Simulation summary

We ran transition-state theory on r2SCAN+rVV10 on Mo(CO)6 adsorbed on a full inhibitor layer of trimethoxy(phenyl)silane (bound by SiPh(OMe)3 → SiC8H11O2* + CH3O*; 1.1 per nm²), less one molecule per cell, on bare TiN(100) (1.78 nm² cell, gas at 10 Pa) (remark: not checked against measurements; its electronic state is in doubt; with estimated vibrations) and found that its log10 of the fractional coverage of physisorbed or chemisorbed intact molecules in equilibrium with the gas at 250 °C, not counting reactions is 0.0.

We ran transition-state theory on ωB97M-V//r2SCAN+rVV10 on tris(methylcyclopentadienyl)yttrium adsorbed on a full inhibitor layer of (dimethylamino)trimethylsilane (bound by SiMe3(NMe2) + H* → SiC3H9* + C2H7N; 2.8 per nm²), less one molecule per cell, on a-SiO<sub>2</sub> slab with 4.1 surface OH per nm² (surface cell area 1.45 nm², p = 10 Pa) (remark: not checked against measurements; one patch of a glass that a learned potential made; the slab has a lower form; with estimated vibrations) and found that its log10 of the fractional coverage of physisorbed or chemisorbed intact molecules in equilibrium with the gas at 250 °C, not counting reactions is -4.8.

We ran transition-state theory on optB88-vdW//r2SCAN+rVV10 on tetraisopropoxohafnium adsorbed on a full inhibitor layer of aniline (bound by aniline → C6H6N* + ½ H2; 2.7 per nm²) on W(110) (clean surface) (surface cell area 1.48 nm², p = 10 Pa) (remark: not checked against measurements; with estimated vibrations) and found that its log10 of the fractional coverage of physisorbed or chemisorbed intact molecules in equilibrium with the gas at 250 °C, not counting reactions is -1.3.

We ran transition-state theory on ωB97M-V//r2SCAN+rVV10 on H2 adsorbed on amorphous Ta2O5 with 4.7 OH per nm², carrying the product of O-H* + MoO2Br2 → O-MoO2Br* + HBr (1.27 nm² cell, gas at 10 Pa) (remark: not checked against measurements; one patch of a glass that a learned potential made; the precursor's own reaction is doubtful; the reference surface relaxed to a lower form; the slab has a lower form) and found that its log10 of the fractional coverage of physisorbed or chemisorbed intact molecules in equilibrium with the gas at 250 °C, not counting reactions is -6.9.

We ran transition-state theory on optB88-vdW//r2SCAN+rVV10 on tris(tert-butoxy)(hydroxy)silane adsorbed on a full inhibitor layer of aniline (bound by aniline → C6H6N* + ½ H2; 1.9 per nm²) on bare Ru(0001) (1.57 nm² cell, gas at 10 Pa) (remark: not checked against measurements; with estimated vibrations) and found that its log10 of the fractional coverage of physisorbed or chemisorbed intact molecules in equilibrium with the gas at 250 °C, not counting reactions is -0.3.

When H2 adsorbed on surface product of (t-BuN)2Mo(NMe2)2 + O-H* → O-Mo(N-t-Bu)2(NMe2)* + NHMe2 on a-TiO<sub>2</sub> with 4.1 OH sites per square nanometer (surface cell area 1.46 nm², p = 10 Pa) is calculated with transition-state theory on r2SCAN+rVV10 (remark: not checked against measurements; one patch of a glass that a learned potential made; the precursor's own reaction is doubtful), the log10 of the fractional coverage of physisorbed or chemisorbed intact molecules in equilibrium with the gas at 250 °C, not counting reactions is -8.1.

We ran transition-state theory on ωB97M-V//r2SCAN+rVV10 on (cyclopentadienyl)tris(dimethylamido)hafnium adsorbed on a full inhibitor layer of 1-hexyne (bound by BuCCH + OH* → C6H9* + H2O; 5.0 per nm²), less one molecule per cell, on amorphous HfO2 with 6.7 OH per nm² (1.19 nm² cell, gas at 10 Pa) (remark: not checked against measurements; one patch of a glass that a learned potential made; with estimated vibrations) and found that its log10 of the fractional coverage of physisorbed or chemisorbed intact molecules in equilibrium with the gas at 250 °C, not counting reactions is -5.8.

When Mo(CO)6 adsorbed on bare NiSi(010) surface, indexed in Pnma with b as the shortest axis (surface cell area 1.13 nm², p = 10 Pa) is calculated with transition-state theory on r2SCAN+rVV10 (remark: not checked against measurements; the slab has a lower form), the log10 of the fractional coverage of physisorbed or chemisorbed intact molecules in equilibrium with the gas at 250 °C, not counting reactions is -1.4.